Computed values

According to PBEsol (partly with r2SCAN force constants) + T-matrix and Boltzmann transport, a hydrogen substitutional on arsenic (HAs) in zinc-blende aluminum arsenide (charge +2, H relaxed off the site, no free-carrier scattering, 1e20 defects/cm³) (remark: the same calculation in r2SCAN missed its lab check on dopants that give free carriers) has an avg. phonon-defect scattering rate (ΔM only, f = 0.5 THz) of 0.018 ns⁻¹, an avg. phonon-defect scattering rate (ΔM only, f = 1 THz) of 0.30 ns⁻¹, an avg. phonon-defect scattering rate (ΔM only, f = 1.5 THz) of 1.5 ns⁻¹, an avg. phonon-defect scattering rate (ΔM only, f = 2 THz) of 5.6 ns⁻¹, an avg. phonon-defect scattering rate (ΔM only, f = 3 THz) of 41 ns⁻¹ and an avg. phonon-defect scattering rate (ΔM only, f = 4 THz) of 88 ns⁻¹.
At the HSE06 (partly with r2SCAN force constants) + T-matrix and Boltzmann transport level, a tungsten substitutional on silicon (WSi) in zinc-blende Ge0.5Si0.5 (F-43m) (ordered model, neutral, 2 unpaired electrons, 1e20 defects/cm³) (remark: the same calculation in r2SCAN missed its lab check; leaves out scattering by the defect's spin or reorientation; from a small supercell, whose images affect the defect strongly; the real, disordered material conducts heat much less well) shows an avg. phonon-defect scattering rate (ΔM only, f = 0.5 THz) of 0.047 ns⁻¹, an avg. phonon-defect scattering rate (ΔM only, f = 1 THz) of 1.0 ns⁻¹, an avg. phonon-defect scattering rate (ΔM only, f = 1.5 THz) of 10 ns⁻¹, an avg. phonon-defect scattering rate (ΔM only, f = 2 THz) of 140 ns⁻¹, an avg. phonon-defect scattering rate (ΔM only, f = 3 THz) of 56 ns⁻¹ and an avg. phonon-defect scattering rate (ΔM only, f = 4 THz) of 37 ns⁻¹.
According to HSE06 (partly with r2SCAN force constants) + T-matrix and Boltzmann transport, a copper substitutional on silicon (CuSi) in zinc-blende silicon carbide (neutral, 3 unpaired electrons, 1e20 defects/cm³) (remark: the same calculation in r2SCAN missed its lab check; leaves out scattering by the defect's spin or reorientation; from a small supercell, whose images affect the defect strongly) has an avg. phonon-defect scattering rate (ΔM only, f = 2 THz) of 0.12 ns⁻¹, an avg. phonon-defect scattering rate (ΔM only, f = 3 THz) of 0.72 ns⁻¹, an avg. phonon-defect scattering rate (ΔM only, f = 4 THz) of 3.1 ns⁻¹, an avg. phonon-defect scattering rate (ΔM only, f = 6 THz) of 47 ns⁻¹, an avg. phonon-defect scattering rate (ΔM only, f = 8 THz) of 120 ns⁻¹ and an avg. phonon-defect scattering rate (ΔM only, f = 12 THz) of 46 ns⁻¹.
According to HSE06 (partly with r2SCAN force constants) + T-matrix and Boltzmann transport, an arsenic substitutional on aluminum (AsAl) in zinc-blende aluminum phosphide (F-43m) (neutral, 1e20 defects/cm³) (remark: the same calculation in r2SCAN missed its lab check; from a small supercell, whose images affect the defect strongly) has an avg. phonon-defect scattering rate (ΔM only, f = 1 THz) of 0.12 ns⁻¹, an avg. phonon-defect scattering rate (ΔM only, f = 1.5 THz) of 0.79 ns⁻¹, an avg. phonon-defect scattering rate (ΔM only, f = 2 THz) of 3.8 ns⁻¹, an avg. phonon-defect scattering rate (ΔM only, f = 3 THz) of 84 ns⁻¹, an avg. phonon-defect scattering rate (ΔM only, f = 4 THz) of 69 ns⁻¹ and an avg. phonon-defect scattering rate (ΔM only, f = 6 THz) of 39 ns⁻¹.
At the r2SCAN + T-matrix and Boltzmann transport level, a carbon substitutional on gallium (CGa) in alpha-gallium oxide (charge +1, C relaxed off the site, no free-carrier scattering, 1e20 defects/cm³) (remark: this method missed its lab check on dopants that give free carriers) shows an avg. phonon-defect scattering rate (ΔM only, f = 1.5 THz) of 0.15 ns⁻¹, an avg. phonon-defect scattering rate (ΔM only, f = 2 THz) of 0.47 ns⁻¹, an avg. phonon-defect scattering rate (ΔM only, f = 3 THz) of 2.4 ns⁻¹, an avg. phonon-defect scattering rate (ΔM only, f = 4 THz) of 11 ns⁻¹, an avg. phonon-defect scattering rate (ΔM only, f = 6 THz) of 49 ns⁻¹ and an avg. phonon-defect scattering rate (ΔM only, f = 8 THz) of 60 ns⁻¹.
At the HSE06 (partly with r2SCAN force constants) + T-matrix and Boltzmann transport level, a sulfur substitutional on arsenic (SAs) in cubic gallium arsenide (charge +1, no free-carrier scattering, 1e20 defects/cm³) (remark: the same calculation in r2SCAN missed its lab check on dopants that give free carriers) shows an avg. phonon-defect scattering rate (ΔM only, f = 0.5 THz) of 0.0038 ns⁻¹, an avg. phonon-defect scattering rate (ΔM only, f = 1 THz) of 0.066 ns⁻¹, an avg. phonon-defect scattering rate (ΔM only, f = 1.5 THz) of 0.40 ns⁻¹, an avg. phonon-defect scattering rate (ΔM only, f = 2 THz) of 2.3 ns⁻¹, an avg. phonon-defect scattering rate (ΔM only, f = 3 THz) of 10 ns⁻¹ and an avg. phonon-defect scattering rate (ΔM only, f = 4 THz) of 3.1 ns⁻¹.
At the r2SCAN + T-matrix and Boltzmann transport level, a phosphorus substitutional on gallium (PGa) in zinc-blende gallium antimonide (F-43m) (neutral, 1e20 defects/cm³) (remark: this method missed its lab check; rough, as its electronic state depends on the k-points) shows an avg. phonon-defect scattering rate (ΔM only, f = 0.5 THz) of 0.0057 ns⁻¹, an avg. phonon-defect scattering rate (ΔM only, f = 1 THz) of 0.12 ns⁻¹, an avg. phonon-defect scattering rate (ΔM only, f = 1.5 THz) of 1.6 ns⁻¹, an avg. phonon-defect scattering rate (ΔM only, f = 2 THz) of 7.7 ns⁻¹ and an avg. phonon-defect scattering rate (ΔM only, f = 3 THz) of 1.1 ns⁻¹.
According to r2SCAN + T-matrix and Boltzmann transport, a substitutional niobium impurity (NbC) in cubic diamond (carbon) (charge +1, Nb relaxed off the site, no free-carrier scattering, 1e20 defects/cm³) (remark: this method missed its lab check on dopants that give free carriers) has an avg. phonon-defect scattering rate (ΔM only, f = 4 THz) of 3.0 ns⁻¹, an avg. phonon-defect scattering rate (ΔM only, f = 6 THz) of 35 ns⁻¹, an avg. phonon-defect scattering rate (ΔM only, f = 8 THz) of 520 ns⁻¹, an avg. phonon-defect scattering rate (ΔM only, f = 12 THz) of 150 ns⁻¹, an avg. phonon-defect scattering rate (ΔM only, f = 16 THz) of 66 ns⁻¹ and an avg. phonon-defect scattering rate (ΔM only, f = 24 THz) of 76 ns⁻¹.
According to PBEsol (partly with r2SCAN force constants) + T-matrix and Boltzmann transport, an indium substitutional on zinc (InZn) in B4 zinc oxide (charge +1, no free-carrier scattering, 1e20 defects/cm³) (remark: the same calculation in r2SCAN missed its lab check on dopants that give free carriers) has an avg. phonon-defect scattering rate (ΔM only, f = 1.5 THz) of 0.86 ns⁻¹, an avg. phonon-defect scattering rate (ΔM only, f = 2 THz) of 4.8 ns⁻¹, an avg. phonon-defect scattering rate (ΔM only, f = 3 THz) of 19 ns⁻¹ and an avg. phonon-defect scattering rate (ΔM only, f = 4 THz) of 13 ns⁻¹.
According to HSE06 (partly with r2SCAN force constants) + T-matrix and Boltzmann transport, Cd on Zn's site in ZnTe (F-43m) (neutral, 1e20 defects/cm³) (remark: the same calculation in r2SCAN missed its lab check; a lower structure may have been missed; this charge state may not be the stable one) has an avg. phonon-defect scattering rate (ΔM only, f = 0.5 THz) of 0.014 ns⁻¹, an avg. phonon-defect scattering rate (ΔM only, f = 1 THz) of 0.53 ns⁻¹, an avg. phonon-defect scattering rate (ΔM only, f = 1.5 THz) of 9.8 ns⁻¹ and an avg. phonon-defect scattering rate (ΔM only, f = 2 THz) of 7.1 ns⁻¹.
According to r2SCAN + T-matrix and Boltzmann transport, a sulfur substitutional on phosphorus (SP) in cubic gallium phosphide (charge +1, no free-carrier scattering, 1e20 defects/cm³) (remark: this method missed its lab check on dopants that give free carriers) has an avg. phonon-defect scattering rate (ΔM only, f = 0.5 THz) of 2.2e-06 ns⁻¹, an avg. phonon-defect scattering rate (ΔM only, f = 1 THz) of 3.8e-05 ns⁻¹, an avg. phonon-defect scattering rate (ΔM only, f = 1.5 THz) of 0.00022 ns⁻¹, an avg. phonon-defect scattering rate (ΔM only, f = 2 THz) of 0.00092 ns⁻¹ and an avg. phonon-defect scattering rate (ΔM only, f = 3 THz) of 0.0090 ns⁻¹.
At the r2SCAN + T-matrix and Boltzmann transport level, a carbon substitutional on magnesium (CMg) in periclase (magnesium oxide) (charge +2, C relaxed off the site, no free-carrier scattering, 1e20 defects/cm³) (remark: this method missed its lab check on dopants that give free carriers) shows an avg. phonon-defect scattering rate (ΔM only, f = 2 THz) of 0.022 ns⁻¹, an avg. phonon-defect scattering rate (ΔM only, f = 3 THz) of 0.11 ns⁻¹, an avg. phonon-defect scattering rate (ΔM only, f = 4 THz) of 0.36 ns⁻¹, an avg. phonon-defect scattering rate (ΔM only, f = 6 THz) of 1.9 ns⁻¹, an avg. phonon-defect scattering rate (ΔM only, f = 8 THz) of 8.3 ns⁻¹ and an avg. phonon-defect scattering rate (ΔM only, f = 12 THz) of 14 ns⁻¹.